DFT results

Compound  Space group  System  Method  Mean distance from Si to its 4 nearest neighbours [Å]
RuPdBaSiGe  C222, #21  superlattice, 2/2 stacking  r²SCAN  2.377